First-principles data

PBE+U gives EuSr2AlBi3 in Cmce a net magnetic moment of 0.00 μB/atom.
HSE06 predicts that orthorhombic Hf1 O8 Ti1 V2 in Imm2 (biaxial ε∥ = -0.8%, (001) plane) has a net magnetic moment of 0.17 μB/atom.
PET-MAD-S 1.6 (machine-learned potential) predicts that monoclinic Ge5 Si1 V1 W2 in Cm has a formation energy of 0.00 eV/atom.
r2SCAN0 predicts that orthorhombic Sb2 Te3 in Pnma (biaxial ε∥ = +1%, (100) plane) has a theoretical smallest direct gap of 1.533 eV.
PBE predicts that hexagonal La2 Ni3 Si3 Zn3 in P6̄2m has a net magnetic moment of 0.00 μB/atom.
r²SCAN predicts that monoclinic Cr1 Cu1 F9 Sr2 in P2₁ has a largest spin moment on one atom of 2.850 μB.
PET-OMat-S (machine-learned potential) predicts that InGaAsSb in R3m has a lowest optical phonon at the zone centre (negative if imaginary) of 40.89 cm⁻¹.
r²SCAN predicts that orthorhombic Cd1 Hg1 Se1 Te1 in Pmm2 (biaxial ε∥ = -1.5%, (010) plane) has a volume of 31.8 Å³/atom.
PET-OMat-S (machine-learned potential) gives orthorhombic O4 Ta1 Ti1 in Pmn2₁ (biaxial ε∥ = +1%, (100) plane) an energy relative to the unstrained cell of 2.525 meV/atom and a mean in-plane stress, positive in tension of 3.426 GPa.
MACE-MPA-0 (machine-learned potential) predicts that trigonal Hg1 Mn2 S3 in P3m1 has a formation energy of -0.40 eV/atom.
PBE predicts that trigonal Al1 Co8 Nb1 Ta2 in P3m1 has a largest spin moment on one atom of 0.630 μB.
SevenNet-0+D3(BJ) (machine-learned potential) predicts that rhombohedral Li1 Nb1 Se3 in R3c has a volume of 21.1 Å³/atom.
PET-OMAD-S (machine-learned potential) predicts that cubic Bi2 Cd3 in Pn3̄m has a formation energy of 0.22 eV/atom.
SevenNet-l3i5+D3(BJ) (machine-learned potential) predicts that Hf2GeSiO8 in I-4 has an elastic constant C44 of 77.82 GPa, a Poisson's ratio (Hill average) of 0.325, a longitudinal speed of sound in a polycrystal of 6.684 km/s, a transverse speed of sound in a polycrystal of 3.404 km/s and an elastic Debye temperature of 526.0 K.
r²SCAN predicts that rhombohedral C2 Hf1 Zr1 in R3̄m has a density of states within about 0.4 eV of the Fermi level of 0.133 states/eV per atom.
rigid-ion Morse (force field) predicts that cubic Ge1 Mg4 O8 Si1 in F4̄3m has a lowest optical phonon at the zone centre (negative if imaginary) of 214.6 cm⁻¹.